Simulation summary

* amorphous In-Ga oxide (In:Ga = 3:1), Ga atom (neighbours O at 1.80, 1.86 and 1.87 Å; H at 1.62 Å; nearest metal In at 3.01 Å; 1.62 Å from the defect) at an O vacancy holding one H (charge +1; as H on metal; the missing O was bonded to 1 In and 2 Ga; nearest metals Ga at 1.7 Å, In at 2.2 Å, Ga at 2.4 Å, Ga at 2.7 Å and Ga at 3.5 Å): HSE06 on r2SCAN geometries (remark: such values missed their lab check; a learned potential made the glass; the sign means little, as η is near 1) C_Q (e²qQ/h) of ⁷¹Ga 14.9 MHz, electric field gradient asymmetry parameter 0.92
* reaction of [Ga(H2O)6]³⁺ with C3H4N2 in water to yield [Ga(C3H4N2)(H2O)5]³⁺ and H2O, ligand, in any protonation state: imidazole: ωB97M-V/C-PCM//B3LYP-D4 with no outer waters (remark: the same calculation in ωB97M-V/SMD missed its lab check) common logarithm of the equilibrium binding constant at 25 °C 10.4
* one Mo atom on free-standing monolayer 1H-MoS2 with one Mo vacancy: rev-vdW-DF2 on r2SCAN+rVV10 geometries (remark: the same calculation in r2SCAN+rVV10 missed its lab check) E_sheet + E_free atom − E_sheet+atom at the most stable site 13.93 eV, energy relative to an adatom on the pristine sheet at its deepest site -12.22 eV
* non-crystalline In–Ga–Zn oxide with [In]:[Ga]:[Zn] = 3:1:2, O atom (neighbours Ga at 1.90 Å (which has 4 O), Zn at 1.96 Å (3 O), Zn at 2.08 Å (4 O), In at 2.26 Å (5 O); 2.98 Å from the defect) at an O vacancy (charge +2; the missing O was bonded to 1 In and 2 Zn; nearest metals Zn at 2.2 Å, In at 2.6 Å, Zn at 2.9 Å, Zn at 3.2 Å and In at 3.2 Å): LAK ΔSCF on r2SCAN geometries (remark: not checked against measurements; a learned potential made the glass; without the cell's charged background, about 0.2 eV higher per unit of positive charge) O 1s XPS binding energy shift vs. the mean over O atoms in the defect-free film 1.23 eV